First-principles data

TlAu2Sb in Pm
functional: GGA-PBEsol
volume per atom: 22.2 Å³/atom